Calculated properties

RuO2 (P42/mnm), interstitial Cl, Cl takes a site of O and pushes that atom out, under 1 bar each of HCl and H2, if no compound forms by r²SCAN (remark: not checked against measurements; run without spin, though r2SCAN would give the crystal moments) => log10 of the chlorine solubility (atoms per host atom) at 100 °C -88.3, log10 of the chlorine solubility (atoms per host atom) at 400 °C -51.2, log10 of the chlorine solubility (atoms per host atom) at 800 °C -34.0
Si, substitutional O (O_Si), spin magnetic moments of 1 and 0 μB in charge states +1 and 0, respectively by DD-r2SCAN (remark: it has rearranged away from the named sites; a lower electronic state was found; from an extrapolated curve; such barriers missed their lab check, and real ones can be far lower) => Marcus barrier for hole capture in charge state 0 0.06 eV
HfC (Fm-3m), dissolved Mg, rich limits set by the pure elements or spontaneous vacancies, ignoring other compounds by RPBE on r2SCAN geometries (remark: the same calculation in r2SCAN missed its lab check; this route is in doubt) => equilibrium E_a for Hf-vacancy-assisted diffusion from the ground-state site, Hf-rich 10.64 eV, activation energy for Hf-vacancy-mediated diffusion at equilibrium under C-rich conditions, referenced to the most stable site 9.52 eV
α-cristobalite SiO2(101) with 4.9 single silanols per nm², band of the bend of OH bonded to two Hf (mixed with the motion of the slab's own bonds; the higher in wavenumber of 2 such; one mode per cell) at the reacting site after the step Hf-O-H* + Hf(NMe2)4 → Hf-O-Hf(NMe2)3* + HNMe2 (earlier: HfCl4 binds at O-H and loses Cl as HCl, then H2O replaces the grafted group's Cl with OH, releasing HCl (three times)), 1.6 nm² cell by r2SCAN+rVV10 (remark: such values missed their lab check in r2SCAN+rVV10; the product may have lower forms; less sure, as it couples to atoms that were held) => harmonic frequency ω 680 cm⁻¹
beta-Ga₂O₃ (C2/m), Co at the Ga position (Co_Ga), Ga site with 6 O ligands, mean bond length 2.00 Å, net spin moment 0 μB when the charge is 0 and 1 μB when it is -1, metastable geometry at charge -1 by HSE (remark: the spin is unsure; a lower electronic state was found; the host also self-traps holes; such values missed their lab check) => full width at half maximum of the emission band at 0 K for hole capture at charge -1 0.63 eV
amorphous In-Zn mixed oxide with a molar In-to-Zn ratio of 5:1, O atom (of a hydroxyl; neighbours In at 2.17 Å (which has 6 O), In at 2.25 Å (6 O), In at 2.25 Å (5 O); H at 0.987 Å; 0.99 Å from the defect) at interstitial H (charge +1; as a hydroxyl; nearest metals In at 2.6 Å, In at 2.7 Å, In at 2.7 Å, In at 2.8 Å and In at 2.8 Å) by HSE06 on r2SCAN geometries (remark: such values missed their lab check; a learned potential made the glass) => C_Q(¹⁷O) -5.05 MHz, asymmetry η_Q of the quadrupole coupling tensor 0.29
bare (111) facet of bixbyite-structured Y₂O₃, ligand transfer O* + BF3 → O-BF2* + F*, which hands F to a top Y atom (originally bonded to 5 O), surface area of 1.94 nm² per cell by rev-vdW-DF2//r2SCAN+rVV10 (remark: not checked against measurements) => binding energy of the reactant on the surface before reaction (negative if bound) -2.62 eV
cubic diamond (C), B–B defect pair (B_C–B_C), charge -1, spin 1/2, about D3d symmetry, nucleus: C with 3 C at 1.53 to 1.54 Å and 1 B at 1.56 Å, 1.56 Å from the atom with the most spin, mean of 6 alike by PBEsol on HSE06 geometries => A_iso(¹³C) 1.41 MHz, ¹³C anisotropic hyperfine parameter b (A∥ = a + 2b) 3.17 MHz, atomic spin population (Voronoi partitioning) 0.021 electrons
HfZrO4 (Pc), Al on Zr's site next to Ta on Hf's site, polar orthorhombic phase, Hf and Zr in alternate (001) planes, charge +1, spin 1/2, about C1 symmetry, nucleus: O with 1 Al at 1.96 Å, 1 Hf at 2.32 Å and 1 Zr at 2.48 Å, with the most spin by HSE (remark: a lower, rearranged state exists) => ¹⁷O A-tensor eigenvalue of smallest magnitude 72.5 MHz, ¹⁷O principal hyperfine coupling constant (middle by magnitude) 72.9 MHz, oxygen-17 hyperfine interaction tensor eigenvalue farthest from zero -297 MHz, core-polarization contribution to the ¹⁷O isotropic hyperfine coupling constant 106 MHz
sinoite (Si₂N₂O), Cr at the Si position (Cr_Si), q = +1, S = 1/2, approximately C1 symmetry by PBEsol on HSE06 geometries => sum of Cr atomic spin populations 0.94 electrons, sum of N atomic spin populations -0.01 electrons, sum of O atomic spin populations 0.03 electrons, sum of Si atomic spin populations 0.05 electrons
splitting of the germanium model compound Ge(GeH₃)₃-GeH₃ at the Ge-Ge bond by the NH₂O⁻ anion in water, direct mechanism with no adduct intermediate, 3 additional explicit waters, etchant concentration 1 mol/L by r2SCAN-D4/SMD//B3LYP-D4 (remark: this method missed its lab check; the change with temperature is unreliable; ωB97M-V's barriers for Ge and SiGe are far above those from measured etch rates) => log₁₀(k_TST/s⁻¹) per bond (80 °C, [etchant] = 1 M) -6.8
structurally rearranged model of a-Si₃N₄ with F and NH species, one impact of a neutral 25 eV He atom, normal incidence at 0 K, aimed 0.1 Å off the highest Si, the path missing an F 0.6 Å above the top by 0.69 Å and an Si 0.8 Å below the top by 0.10 Å by r2SCAN molecular dynamics (remark: one trajectory, not a mean; a learned potential made the glass) => largest kinetic energy acquired by a recoiling N atom of the target 1.06 eV, largest kinetic energy acquired by a recoiling F atom of the target 5.81 eV, largest kinetic energy acquired by a recoiling H atom of the target 0.88 eV
the reaction HCN* → CN* + H* on Pt(111) by optB88-vdW//rev-vdW-DF2 (remark: not checked against measurements) => reaction energy relative to isolated adsorbed species, without coadsorbate interactions 0.22 eV
a-InGaZnO (In:Ga:Zn = 3:1:1), O atom (bonded to 3 In and 1 Zn at 2.07 to 2.22 Å), non-defective cell, melt-quench realization 5 by r2SCAN with semicore states (remark: such values missed their lab check; a learned potential made the glass) => C_Q(¹⁷O) 0.84 MHz
reaction [TiO(C₄H₆O₆)(H₂O)₄]²⁺ ⇌ [Ti(C₄H₅O₆)(OH)₂(H₂O)₂]⁺ + H₂O + H⁺ in aqueous solution, ligand, in any protonation state: L-tartrate by LC-ωPBE-D3(BJ)/SMD//B3LYP-D4 with no outer waters and a literature proton hydration energy (remark: the same calculation in ωB97M-V/SMD missed its lab check; the method's mean absolute error on like measurements is 4.1 log units) => pKa (25 °C) -4.6
hydroxyl-covered anatase TiO₂(001) with a terminal OH density of 4.7 × 10¹⁴ cm⁻², surface O atom (bonded to 2 Ti, and to Si of the adsorbate; 0.9 Å below the adsorbate-free surface's top heavy atom) beside intact adsorbed Si(nPr)(OMe)3, surface coverage 0.78 nm⁻² by r2SCAN+rVV10 (remark: the real surface's full reconstruction is left out) => length of the shortest oxygen–titanium bond 1.95 Å, max. O-Ti bond distance 2.02 Å, O–Si(ads) bond length 1.71 Å